First-principles data

formula & symmetry & system & theory & result \\
\hline
4H-silicon carbide & P6₃mc & Be–O complex (Be_Si–Oᵢ), 4H polytype, charge -2, Cs symmetry, local vibrational mode: the 4th highest of 5, mostly of atoms other than the defect's O and Be, in a phonon gap & r2SCAN & share of the mode's kinetic energy (on a C 1.87 Å from the defect's Be, the highest in share of 3 such) 0.48; share of the mode's kinetic energy (on a C 1.87 Å from the defect's Be, the 2nd highest in share of 3 such) 0.09; share of the mode's kinetic energy (on the defect's Be) 0.07; share of the mode's kinetic energy (on a C 1.87 Å from the defect's Be, the 3rd highest in share of 3 such) 0.05; share of the mode's kinetic energy (on a C 1.42 Å from the defect's O) 0.03 \\
diamond cubic Si & Fd-3m & N on Si's site next to interstitial F, charge 0, C1 but nearly Cs symmetry, local vibrational mode: the 2nd highest of 3 & r2SCAN & share of the mode's kinetic energy (on the defect's N) 0.79; share of the mode's kinetic energy (on a Si 1.82 Å from the defect's N) 0.10; share of the mode's kinetic energy (on a Si 1.83 Å from the defect's N) 0.09; angle of the motion from a ⟨110⟩ direction (for the defect's N) 2 degrees \\
o-hafnium oxide & Pca2₁ & H interstitial (Hᵢ), charge +1, C1 symmetry, local vibrational mode: the 2nd highest of 3, a bend or wag of H across its bond to O & r2SCAN & share of the mode's kinetic energy (on the defect's H) 0.92; share of the mode's kinetic energy (on an O 0.97 Å from the defect's H) 0.05 \\